At the hybrid DFT (HSE06) level, orthorhombic Au8Sc3Hf3 (space group Amm2, #38) shows a cell volume per atom of 19 Å3/atom.

At the hybrid DFT (HSE06) level, O-site C (C_O) (4-fold site) in tetragonal Zr3GeO8 (space group I-42m, #121) (substitution level 1/16) (remark: doubtful) shows a largest on-site spin moment of 0.981 Bohr magnetons.

At the HSE12s level, the (001) orthorhombic MgSi2O5 surface (space group Cmcm, #63) (film 19.2 angstroms in thickness) shows a conduction band minimum below the vacuum level of 3.1 eV.

According to DFT (PBEsol), Mg substituting for Be (site 2 of 2) in Be2SnSiAs4 (space group I-4) (1 in 10) has a calculated largest spacing between adjacent energy levels near the Fermi level of 0.668 eV and a calculated HOMO-LUMO energy gap ΔE_HL of 0.668 eV.

According to DFT (PBEsol), the (110) tetragonal InRh5Sc4 surface (space group P4/mmm, #123) (film 9.1 angstroms in thickness) has a work function Φ of 4.2 eV.

According to PET-MAD-S 1.6 (machine-learned potential), the (001) surface of TaNb2W8 (space group C2/m) (13.7 Å film) has an E_surf of 3.5 J/m^2.

At the rVV10 level, an atomically thin sheet of triclinic ReSTe (space group P-1, #2) (1-layer) shows a cleaving energy of 0.4 J/m^2.

At the TASK level, the (100) surface of FePtCu (space group Imm2) (6.7 Å film) shows a magnetic moment of 1.2 μ_B/atom.

At the DFT (PBEsol) level, the (100) monoclinic GaInYN3 surface (space group P21, #4) (film 10.6 angstroms in thickness) shows a conduction band minimum below the vacuum level of 4.5 eV.

According to PET-OMAD-S (machine-learned potential), monoclinic Al2Ag2STe3 (space group C2, #5) has a Debye temperature derived from elastic moduli of 202.6 K.

At the DFT (r2SCAN) level, the (10-10) hexagonal VCo surface (space group P63/mmc, #194) (film 8.1 angstroms in thickness) (remark: doubtful) shows a density of states within about 0.2 eV of the Fermi energy of 0.992 states/eV per atom, a spin polarization ratio near the Fermi energy of -11.49 % and a largest on-site spin moment of 1.822 Bohr magnetons.

At the SOGGA level, a neutral Ag vacancy (site 2 of 3) in Ag3Cu (space group P4/nmm) (32-atom cell, Cu-rich) (remark: doubtful: it includes the strain energy of another functional's geometry) shows a formation enthalpy of 1.3 eV.

According to DFT (PBEsol), Zn substituting for Ag in Cs4AgI3 (space group Cmmm) (1 in 4) (remark: doubtful: two programs disagree under PBEsol) has a largest on-site spin moment of 0.312 Bohr magnetons.

According to v2-sregTM, Cl substituting for Se (site 1 of 2) in TiPt2S2Se4 (space group P-3m1) (1 in 16) has a density of states within about 0.4 eV of the Fermi energy of 0.383 states/eV per atom.

At the DFT-LDA level, cubic Al4MgCa (space group F-43m, #216) shows a density of states within about 0.4 eV of the Fermi energy of 0.545 states/eV per atom.

According to DFT-LDA, the (110) tetragonal Ir8Ti surface (space group I4/mmm, #139) (film 11.5 angstroms in thickness) has a work function Φ of 5.0 eV.